First-principles data

Task: estimate the r2SCAN meta-GGA result for Ba3CaRu2O8Cl (C2/m) (close pair) (remark: doubtful: the cells may be in different spin or electronic states, so their differences needn't come from the stated change).
Answer: pair interaction energy E_int (negative values indicate attraction) -2.889 eV

Q: What does HSE06 hybrid DFT give for Hf substituting for Al in NiAs-type AlAs (P63/mmc) (1 in 18)?
A: The substitution energy E_sub is -1.52 eV.

Task: estimate the PET-OMAD-S (machine-learned potential) result for a neutral vacancy on the As sublattice in Sc7As2Te2 (Imm2, No. 44) (33-atom cell, from the pure elements).
Answer: defect formation energy 3.84 eV

Task: estimate the DFT-LDA result for a 2D sheet of GeSbTe3 (R3m, No. 160) (2 layers).
Answer: energy of cleavage 0.39 J m⁻²

Q: What does rev-vdW-DF2 give for Mg2LaSi2 (P4/mmm, No. 123)?
A: The electronic DOS in a window of about ±0.4 eV centered on the Fermi energy is 0.351 states/eV per atom.

Q: What does TM give for the (110) surface of MgNi2Sb (Fm-3m) (10.8 Å film)?
A: The electronic DOS in a window of about ±0.2 eV centered on the Fermi energy is 0.546 states/eV per atom.

Task: estimate the HSE06 hybrid DFT result for substitutional Al on the Nb site in NbO (Pm-3m, No. 221) (1 in 12).
Answer: electronic DOS in a window of about ±0.4 eV centered on the Fermi energy 0.218 states/eV per atom

Task: estimate the r²SCAN+rVV10 result for substitutional Pd on the Ni site in Ti2NiB2 (P4/mbm, No. 127) (1 in 8).
Answer: electronic DOS in a window of about ±0.4 eV centered on the Fermi energy 0.559 states/eV per atom

Task: estimate the GGA-PBEsol result for Ag substituting for Au in TiCo4Au (F-43m) (1 in 4) (remark: doubtful).
Answer: electronic DOS in a window of about ±0.4 eV centered on the Fermi energy 1.271 states/eV per atom, spin polarization ratio near the Fermi energy -59.00 %, M_tot per cell 17.75 μB and maximum atom-resolved spin moment 1.284 μB

Q: What does HSE06 hybrid DFT give for the (010) face of CaBi2O4 (Fdd2, No. 43) (8.9 Å film)?
A: The calculated minimum direct energy gap is 3.386 eV.

Task: estimate the vdW-DF-cx result for a 2D sheet of ordered Hf0.5Ti0.5Se1.25Te0.75 (Pm, No. 6) (3 layers).
Answer: electronic DOS in a window of about ±0.2 eV centered on the Fermi energy 0.318 states/eV per atom

Q: What does r2SCAN meta-GGA give for substitutional Ni on the Cu site (site 2 of 2) in kesterite Cu2ZnGeS4 (25% Ni)?
A: The M_tot per cell is 1 μB and the maximum atom-resolved spin moment is 0.846 μB.

Task: estimate the GGA-PBEsol result for the (11-20) surface of HfZr2S6 (P-3m1) (4.7 Å film).
Answer: E_vac − E_CBM 5.00 eV

Q: What does HSE06 hybrid DFT give for a neutral vacancy on the Rb sublattice (site 1 of 2) in RbTe (P-62m, No. 189) (36-atom cell) (remark: doubtful)?
A: The M_tot per cell is 1 μB.

Task: estimate the BEEF-vdW result for Ag substituting for Ti in tetragonal SrTiO3 (I4/mcm) (1 in 8).
Answer: substitution energy E_sub 11.08 eV

Task: estimate the rVV10 result for a 2D sheet of La2PbI2 (R-3m, No. 166) (2 layers).
Answer: E_vac − E_CBM 4.20 eV